DFT results

scandium indium nitride ScIn2N3 (Immm, No. 71)
functional: PET-OMat-S (machine-learned potential)
bulk modulus: 168 GPa

CuGe2As3(100) surface (Imm2, No. 44), slab thickness = 5.9 Å
functional: hybrid DFT (HSE06)
remark: doubtful: it includes the strain energy of another functional's geometry
surface energy: 0.64 J/m2

CrTi3C2N2 (P4mm, No. 99), boron at the carbon position (next to 1 Cr and 5 Ti), site fraction 1/8
functional: DFT (PBEsol)
lattice constant a: 2.993 Å
lattice constant c: 8.413 Å
mean distance from the doped site to its 6 nearest neighbours: 2.134 Å
change in volume per atom: 0.630 %

copper bismuth selenide Cu3BiSe4 (Pmm2, No. 25)
functional: hybrid DFT (HSE06)
computed band gap: 0.00 eV

Mg2Cd3S4Se(100) surface (Imm2, No. 44), slab thickness = 8.2 Å
functional: HSE03
computed band gap: 2.88 eV

Cd3ZnSSe3 (Amm2, No. 38)
functional: Stillinger-Weber (force field)
shear modulus (Hill average): 33.44 GPa
Young's modulus (Hill average): 84.72 GPa
Poisson's ratio (Hill average): 0.267
longitudinal speed of sound in a polycrystal: 4.392 km/s
transverse speed of sound in a polycrystal: 2.478 km/s
elastic Debye temperature: 278.5 K

EuBrI (Pnma, No. 62), neutral iodine self-interstitial, cell size N_atoms = 24
functional: HISS
net spin moment of the cell: 55 μB
largest spin moment on one atom: 6.958 μB

indium aluminum arsenide In2AlAs3 (Cm, No. 8), mercury at the aluminum position, site fraction 1/5
functional: DFT (LDA)
remark: doubtful: it includes the strain energy of another functional's geometry
substitution energy: 1.64 eV

intermetallic Mn3FeNi2(110) surface (P4/mmm, No. 123), slab thickness = 4.0 Å
functional: DFT (PBEsol)
net magnetic moment: 2.54 μB/atom

zirconium tantalum vanadium germanide ZrTaV2Ge2 (P4mm, No. 99)
functional: r2SCAN+SOC
density of states within about 0.4 eV of the Fermi level: 0.441 states/eV per atom

Ga2GeTe (I-42d)
functional: HSEsol
computed band gap: 0.94 eV

Fe2Co5Ni (I4/mmm), neutral Ni vacancy, 32-atom cell, from the pure elements
functional: PET-OMat-S (machine-learned potential)
formation energy: 1.93 eV